{"compound": "7-cation-layer free-standing (0001) slab of hexagonal wurtzite AlN (P63mc)", "system": "2×2 slab, 3 OH⁻ on the positive face and 3 H⁺ on the negative face, 1 Lu on the Al sublattice of the middle layers per 33 Å² cell", "method": "PBEsol on r²SCAN+rVV10 geometries", "remark": "not checked against measurements; sensitive to the arrangement of H; its sign can depend on which middle layer the dopants took", "change on doping in the vacuum-level step (polarization's positive face minus polarization's negative face) [eV]": -0.13}
{"compound": "low-cristobalite SiO2(101) (single-silanol coverage: 4.9 nm⁻²)", "system": "band of the O-H stretch of weakly hydrogen-bonded OH bonded to Si (one mode per cell) at the reacting site before the step O-MoCl4* + N2H4 → O-MoCl3(NHNH2)* + HCl (earlier: MoCl5 binds at O-H and loses Cl as HCl), slab model with a cell area of 1.6 nm²", "method": "rev-vdW-DF2", "remark": "not checked against measurements", "infrared intensity (per cell, field normal to the surface) [km/mol]": 150}
{"compound": "interstitial O near the a-HfO2/a-InGaZn4O7 interface", "system": "depth 0.1 Å from interface 2 into amorphous HfO2, bonded to 1 O (charge +2), to 2 Hf + 1 In (charge -2), EF at VBM(a-InGaZn4O7), relative to gas-phase O2 molecules", "method": "HISS", "remark": "one site in one model; not checked against measurements", "formation energy (charge +2) [eV]": -2.68, "formation energy (charge +1) [eV]": -1.40, "formation energy (charge 0) [eV]": 0.63}
{"compound": "In-Ga-Zn oxide (amorphous, 4:1:1 metal atomic ratio)", "system": "In atom (with a share of the trapped electrons; neighbours O at 2.08, 2.10, 2.12 and 2.22 Å; nearest metal In at 2.99 Å; 1.99 Å from the defect) at an O vacancy with one H 2.5 Å away (charge -1; as H on metal; the missing O was bonded to 4 In; the metals nearest to the vacant site are In at 1.9 Å, In at 2.0 Å, In at 2.0 Å, In at 2.4 Å and In at 3.7 Å)", "method": "r²SCAN", "remark": "a learned potential made the glass; the structure isn't a minimum in HSE06; it may ionize in a larger cell; metals trap two of the electrons, and in HSE06 such forms are almost never as stable as charge +1; includes a lasting rearrangement of the glass", "gain of s electrons in the atom's sphere (relative to the same atom without the defect)": 0.06}
{"compound": "Ru(0001) with a quarter monolayer of atomic oxygen adsorbed at hcp hollows in a (2×2) arrangement", "system": "Cl atom (bonded to 3 Ru of the surface; one of 2 alike) of reacted WCl6 (split into Cl4W (on O and Ru) and 2 × Cl (on Ru)), coverage = 0.99/nm2", "method": "r²SCAN on r²SCAN+rVV10 geometries", "remark": "other products may be lower", "Bader charge of Cl (ground state) [e]": -0.41, "Bader charge of Cl (with the core hole, counting its charge) [e]": 0.01, "adsorbate's gain of Bader electrons with the core hole (which overstates the charge transfer)": 0.65, "range of the initial-state Cl 2p3/2 shifts over the like atoms (highest less lowest) [eV]": 0.16}
{"compound": "a-In-Ga-O (cation ratio In:Ga = 1:5)", "system": "O atom (bonded to 3 Ga at 1.88 to 1.91 Å), undefected host, quenched structure no. 8", "method": "HSE06 on r²SCAN geometries", "remark": "such values missed their lab check; a learned potential made the glass", "quadrupole coupling C_Q of ¹⁷O [MHz]": 5.95}
{"compound": "C_i near SiO2 on polar-face 4H-SiC (model 3)", "system": "Δz = 1.5 Å into 4H-SiC from interface 1 (SiO2 on the (0001) Si face), bonded to 2 C + 1 Si when q = +2 and to 1 C + 3 Si when q = -2", "method": "HISS", "remark": "one site in one model; its depth differs with its charge; the same calculation in HSE06 missed its lab check", "effective correlation energy U (charge -1) [eV]": 0.77}
{"compound": "Hf1 N1", "space_group": "Fm-3m, cubic", "system": "chromium diffusion by exchange with a vacancy, replacing hafnium, with a hafnium-site vacancy as its partner", "method": "RPBE on r²SCAN geometries", "remark": "the same calculation in r2SCAN missed its lab check", "activation energy of diffusion at a fixed vacancy concentration [eV]": 2.94}
{"compound": "bare Si0.5Ge0.5(100), with buckled dimers (p(2×2))", "system": "surface Ge atom (bonded to Si and Ge, and to F and N of the adsorbate; 0.4 Å below the adsorbate-free surface's top heavy atom) beside reacted NF3 (split into FN (on Ge and Si), F (on Si) and F (on Ge)), coverage 0.82 per nm²", "method": "r²SCAN on r²SCAN+rVV10 geometries", "remark": "one random arrangement of the alloy; other products may be lower", "Bader charge of Ge (ground state) [e]": 1.05, "Bader charge of Ge (with the core hole, counting its charge) [e]": 0.88}
{"compound": "a free-standing (001) film of 6 cation layers cut from antipolar orthorhombic (Pbca) HfO2", "system": "indexed on a 10.0 × 5.2 × 5.0 Å cell, bare, doped with 2 Al for Hf and 1 O vacancy per 52 Å² cell, dopants in the outermost cation layer", "method": "PBEsol on r²SCAN+rVV10 geometries", "remark": "not checked against measurements", "solution energy (taking up corundum and giving off monoclinic HfO2) [eV per Al]": 0.123, "change on doping in the vacuum-level step (face near the dopants minus far face) [eV]": -0.82}
{"compound": "m-HfO2 (space group P21/c) with substitutional V at 12.5% of cation sites and N at 6.25% of anion sites", "system": "relaxed lattice parameters and positions (zero stress), one Hf28V4O60N4 SQS, no configurational averaging", "method": "PBEsol", "mean static permittivity (at fixed strain)": 20.7, "lowest principal static permittivity (at fixed strain)": 16.7, "middle principal static permittivity (at fixed strain)": 22.1, "highest principal static permittivity (at fixed strain)": 23.2}
{"compound": "reactant complex of the gas-phase ligand exchange Cu(P(CH3)3)Cp + AlCl3 → Cu(P(CH3)3)Cl + AlCpCl2", "system": "spin singlet", "method": "ωB97X-D3(BJ)", "Cu-C distance (bond that the reaction breaks) [Å]": 2.19, "Cu-C Mayer bond order (bond that the reaction breaks)": 1.13, "Al-Cl distance (bond that the reaction breaks) [Å]": 2.11, "Al-Cl Mayer bond order (bond that the reaction breaks)": 1.13, "Cu-Cl distance (bond that the reaction forms) [Å]": 5.19, "Cu-Cl Mayer bond order (bond that the reaction forms)": 0.00}
{"compound": "CoCl2 adsorbed on Cl-precovered (9.0 nm⁻²) Si-terminated CoSi2(111)", "system": "periodic surface cell of 1.12 square nanometres", "method": "rev-vdW-DF2", "remark": "the surface itself rearranges; the layer rearranges into a higher form than its reference, and a lower one may exist; an adsorbed state may be short-lived; may include a further rebuilding of the surface", "net Bader charge on the adsorbate [e]": -0.85, "work function change on adsorption [eV]": 0.06, "highest harmonic wavenumber of the adsorbate [cm-1]": 373}
{"compound": "Ir(CH2CHCH2)(CO)3* + O* → Ir(CO)3* + CH2CH(CH2)O* on Ir(211) predosed to 7.7 O per nm²", "system": "periodic surface cell of 1.82 square nanometres", "method": "optB88-vdW//rev-vdW-DF2", "remark": "the same calculation in rev-vdW-DF2 missed its lab check on clean surfaces' barriers; the clean surface was searched harder than the layer; an earlier saddle may be higher; the clean surface's cell may differ in width; the clean surface's value is doubtful", "energy of the transition state less that on the clean surface, both relative to the gas [eV]": 2.67}
{"compound": "polar orthorhombic (Pca21) Hf0.5Zr0.5O2 with Sr on 6.25% of the cation sites and compensating vacancies on 3.12% of the O sites", "system": "(111) thin film, in-plane biaxial strain 0%, one Hf15Zr15Sr2O62 quasirandom supercell, homogeneous ferroelectric switching along the polar/spacer layer-exchange path", "method": "r²SCAN", "remark": "not checked against measurements", "switching barrier [meV per formula unit]": 56.0, "energy of the reversed state relative to the start, with the dopants left in place [meV per formula unit]": 51.4, "spontaneous polarization (half the charge switched along c) [μC/cm²]": 41.3}
{"compound": "W monomer on Mo(110) with a quarter of the first-layer atoms replaced by Ag", "method": "transition-state theory on r²SCAN+rVV10", "remark": "not checked against measurements; the adatom is metastable, as it's lower once it enters or rearranges the surface; the added element's arrangement is assumed", "rate per path of hopping in the easiest direction (25 °C) [s⁻¹]": 3.2e-17, "rate per path of hopping in the easiest direction (100 °C) [s⁻¹]": 2e-11, "rate per path of hopping in the easiest direction (250 °C) [s⁻¹]": 8.4e-05, "rate per path of hopping in the easiest direction (400 °C) [s⁻¹]": 0.39}